Simulation summary

Pt7Cu5 intermetallic (P4mm), Ag on the Cu site (site 3 of 5), doped with 20% silver / LDA / density of electronic states g(E) within roughly 0.4 eV on either side of the Fermi level 0.949 states/eV per atom
FeCo3PtNi3 intermetallic (R-3m), neutral antisite Co on the Pt sublattice, supercell of 32 atoms / PBEsol / density of electronic states g(E) within roughly 0.4 eV on either side of the Fermi level 1.127 states/eV per atom / near-E_F spin polarization -56.16 % / total spin moment m_s of the cell 40.49 μ_B / largest local magnetic moment (spin contribution) 2.862 μ_B
tantalum tungsten sulfide (TaWS4) (P-6m2), neutral S vacancy (next to 3 W), supercell of 24 atoms / r2SCAN+D3(BJ) / density of electronic states g(E) within roughly 0.4 eV on either side of the Fermi level 0.390 states/eV per atom
ordered Mg1.5Zn0.5Au (P4/mmm), Pt on the Au site, 1 of 16 replaced / r²SCAN / density of electronic states g(E) within roughly 0.4 eV on either side of the Fermi level 0.262 states/eV per atom
CaMgPt2Al2 intermetallic (P-3m1), Zn on the Al site, 1 of 12 replaced / WC (remark: doubtful) / density of electronic states g(E) within roughly 0.4 eV on either side of the Fermi level 0.386 states/eV per atom
Zr2InAl (I4/mmm), Fe substituting for Al, 1 in 8 / HSE06 / density of electronic states g(E) within roughly 0.4 eV on either side of the Fermi level 0.554 states/eV per atom / near-E_F spin polarization 0.26 % / largest local magnetic moment (spin contribution) 3.208 μ_B
Ba2HfFeO6 (Fm-3m), neutral Ba vacancy, 30-atom cell / r2SCAN+rVV10 / density of electronic states g(E) within roughly 0.4 eV on either side of the Fermi level 0.148 states/eV per atom / near-E_F spin polarization 68.68 % / total spin moment m_s of the cell 10 μ_B / largest local magnetic moment (spin contribution) 3.163 μ_B
Ru5Sn7 (I4mm), Si substituting for Sn (site 3 of 3), 1 in 21 / LDA / density of electronic states g(E) within roughly 0.4 eV on either side of the Fermi level 0.721 states/eV per atom
ordered TaSi0.5Ge0.5 (Pmm2) / MS-PBEl / density of electronic states g(E) within roughly 0.4 eV on either side of the Fermi level 0.382 states/eV per atom
ordered W0.8Mo0.2 (I4/m) / LDA / density of electronic states g(E) within roughly 0.4 eV on either side of the Fermi level 0.549 states/eV per atom
strontium iridium indium germanide (Sr2Ir4InGe3) (C222), As on the Ge site (4-fold site), 1 of 9 replaced / PBEsol / density of electronic states g(E) within roughly 0.4 eV on either side of the Fermi level 0.458 states/eV per atom
magnesium scandium gold silicide (MgScAu2Si2) (Amm2), Sn on the Si site, 1 of 8 replaced / PBEsol / density of electronic states g(E) within roughly 0.4 eV on either side of the Fermi level 0.304 states/eV per atom
Ca2ScPd3As4 (P-4m2) / PBEsol / density of electronic states g(E) within roughly 0.4 eV on either side of the Fermi level 0.375 states/eV per atom
YZr2Ga9 intermetallic (P4/mmm) / HSEsol (remark: doubtful) / density of electronic states g(E) within roughly 0.4 eV on either side of the Fermi level 0.326 states/eV per atom
PdAu6Cu intermetallic (P4/mmm) / r2SCAN+rVV10 / density of electronic states g(E) within roughly 0.4 eV on either side of the Fermi level 0.295 states/eV per atom
PtZn7 (Fm-3m) / r2SCAN+SOC / density of electronic states g(E) within roughly 0.4 eV on either side of the Fermi level 0.242 states/eV per atom
Y4CSeS2 (P2/m), Br on the S site (site 2 of 2), 1 of 8 replaced / r²SCAN / density of electronic states g(E) within roughly 0.4 eV on either side of the Fermi level 0.288 states/eV per atom
TaW6Al intermetallic (P4/mmm), neutral W vacancy (site 1 of 3), supercell of 32 atoms / r²SCAN / density of electronic states g(E) within roughly 0.4 eV on either side of the Fermi level 0.660 states/eV per atom
Mn6Co5Ni intermetallic (Immm), neutral Mn vacancy (next to 7 Co and 1 Ni), supercell of 24 atoms / PBEsol / density of electronic states g(E) within roughly 0.4 eV on either side of the Fermi level 0.987 states/eV per atom / near-E_F spin polarization 54.08 % / total spin moment m_s of the cell 43.62 μ_B / largest local magnetic moment (spin contribution) 2.803 μ_B
strontium niobium oxide (Sr4Nb3O10) (I4/mmm) / r²SCAN / density of electronic states g(E) within roughly 0.4 eV on either side of the Fermi level 0.253 states/eV per atom
Ta5MoN6 (P-6) / SCAN+rVV10 / density of electronic states g(E) within roughly 0.4 eV on either side of the Fermi level 0.283 states/eV per atom
yttrium scandium oxide (Y2Sc2O) (P4/mmm), neutral Sc vacancy (14-fold site), supercell of 30 atoms / r2SCAN+rVV10 / density of electronic states g(E) within roughly 0.4 eV on either side of the Fermi level 1.126 states/eV per atom
Zr2Co2Al intermetallic (P4/mbm), neutral antisite Al on the Zr sublattice, supercell of 30 atoms / r²SCAN / density of electronic states g(E) within roughly 0.4 eV on either side of the Fermi level 0.921 states/eV per atom
Au3CuSn4 intermetallic (P-3m1), neutral Au vacancy (site 4 of 4), supercell of 48 atoms / PBEsol+D3(BJ) / density of electronic states g(E) within roughly 0.4 eV on either side of the Fermi level 0.371 states/eV per atom